| Crystal | Space group | Case | Method | Remark | Work function [eV] |
|---|---|---|---|---|---|
| LaYO₂ | - | thin (112̄0)-oriented layer, about 13 Å thick (on the ordered crystal's own axes), with Lu for the outermost La | rMS-RPBEl | - | 2.31 |
| (0001) Ni₃Al surface | P6₃/mmc | 8.1 Å film | r2SCAN | doubtful | 4.92 |